First-principles data

1. Si, Sb_Si-C_i associate, most stable configuration of each charge state: r²SCAN minimum principal component of the elastic dipole tensor for q = 0 (positive = expansive) 2.5 eV, second-largest principal component of the elastic dipole tensor for charge state 0 (positive if the defect expands the lattice) 9.6 eV, elastic dipole tensor, max. principal value (q = 0, > 0 for expansion) 22.2 eV
2. wurtzite GaN [P63mc], Si on Ga's site next to interstitial N, in its lowest form at each charge: r²SCAN (remark: the pair may not be bound; not checked against measurements) min eig(Pij), elastic dipole tensor, q = +2, EF − E_VBM = 0 (positive for expansion) 7.6 eV, elastic dipole P_mid (intermediate eigenvalue, positive for outward expansion of the crystal), charge +2, EF = VBM 9.7 eV, maximum eigenvalue of the elastic dipole tensor Pij for q = +2 and EF = E_VBM (positive = expansive) 17.2 eV
3. monoclinic HfO2, Mg_Hf-Y_Hf associate, most stable configuration of each charge state: r²SCAN (remark: the pair may not be bound; not checked against measurements) min eig(Pij), elastic dipole tensor, q = -3, EF − E_VBM = 0 (positive for expansion) 7.6 eV, elastic dipole P_mid (intermediate eigenvalue, positive for outward expansion of the crystal), charge -3, EF = VBM 8.6 eV, maximum eigenvalue of the elastic dipole tensor Pij for q = -3 and EF = E_VBM (positive = expansive) 22.6 eV
4. alpha-Al2O3, F_O-Zn_Al associate, most stable configuration of each charge state: HSE06 (remark: the supercell may bias an open shell's anisotropy; not checked against measurements) min eig(Pij), elastic dipole tensor, q = +1, EF − E_VBM = 0 (positive for expansion) 7.2 eV, elastic dipole P_mid (intermediate eigenvalue, positive for outward expansion of the crystal), charge +1, EF = VBM 11.6 eV, maximum eigenvalue of the elastic dipole tensor Pij for q = +1 and EF = E_VBM (positive = expansive) 15.5 eV